Simulation summary

- interstitial O near the interface of SiO$_2$ on Si$_{0.5}$Ge$_{0.5}$(001) strained to Si, 0.8 Å deep in Si$_{0.5}$Ge$_{0.5}$ from interface 2, bonded to 2 Si in the 0 charge state and to 2 Si in the -2 state: DFT-r2SCAN (remark: one site in one model; one charge is only metastable; the defect moves or rebonds away from this site; its depth differs with its charge; the same calculation in HSE06 missed its lab check) transition level above valence band of Si0.5Ge0.5 (-1/-2) 0.50 eV